DFT results

| crystal | case | method | remark | atoms-in-molecules (AIM) charge on Ir in the ground state [e] | QTAIM charge of Ir in the presence of the core hole, including the hole's charge [e] |
|---|---|---|---|---|---|
| pristine iridium (111) substrate | surface Ir atom (bonded to 9 Ir, and to C of the adsorbate; 0.1 Å above the adsorbate-free surface's top heavy atom) beside the adsorbed product of the step GaMe3 → GaMe2* + Me*, coverage 0.98 per nm² | r²SCAN on r²SCAN+rVV10 geometries | the product may have lower forms | 0.08 | -0.11 |